Formula & Space group & System & Functional & Result \\
\hline
V5S4 & I4/m & -0.5% uniaxial strain along [001] & PBEsol+DMFT & largest paramagnetic-state d-shell local moment at long times 0.225 μ_B; highest instantaneous on-site magnetic moment of the d electrons 1.855 μ_B; m*/m_band 1.303 \\
GaCo2V & P4/mmm & P4/mmm order with 67% unlike pairs & PBEsol+DMFT & largest paramagnetic-state d-shell local moment at long times 0.526 μ_B; highest instantaneous on-site magnetic moment of the d electrons 1.896 μ_B; m*/m_band 1.742 \\
HfFeGe & P63/mmc & - & PBEsol+DMFT & largest paramagnetic-state d-shell local moment at long times 0.734 μ_B; highest instantaneous on-site magnetic moment of the d electrons 1.908 μ_B; m*/m_band 1.747 \\
NiPt3S8 & R-3m & - & PBEsol+DMFT & largest paramagnetic-state d-shell local moment at long times 0.000 μ_B; highest instantaneous on-site magnetic moment of the d electrons 1.107 μ_B \\